Crystal  Symmetry  System  measured  Theory  Remark  Electron affinity [eV]
Cd2Zn3S4Te (11-20) surface  R3m, rhombohedral  8.1 Å thick  -  PBE  -  3.95
RbGaF4  -  thin (100)-oriented layer, ~7 Å thick, indexed on the ordered crystal's axes, outermost F replaced by Cl  -  LDA  doubtful  3.25
orthorhombic LaScO3 (100) surface  -  11.5 Å thick  -  PBEsol  -  2.03
GeO2 (001) surface  P4_32_12, tetragonal  5.5 Å thick  -  PBE  -  6.11
wurtzite AlP (10-10) surface  P6_3mc, hexagonal  6.7 Å thick  -  AM05  -  3.88
Si3N4  -  thin (0001)-oriented layer, thickness ≈ 7 Å, Sb substituted for the outermost N  -  LDA  -  4.03
Ge2N2O  -  thin (110)-oriented layer, thickness ≈ 9 Å, As substituted for the outermost N  -  r2SCAN  -  5.11
zinc-blende SiC (110) surface  -  d_slab = 18.6 Å, hydrogen termination  -  rSCAN  -  3.32
θ-Al2O3  C2/m  (100) surface, 17.2 Å film  Al2O3 (amorphous): electron affinity 3 eV  revPBE+D3(BJ)  -  2.38
CsAuO (100) surface  Cmcm, orthorhombic  11.6 Å thick  -  HSE06@PBE  -  1.36
ordered MoSe0.5S1.5  -  2D form  -  PBE  doubtful  3.74
InN (10-10) surface  -  12.3 Å thick  InN (P63mc): electron affinity 5.8 eV (approximate value)  PBE  -  4.87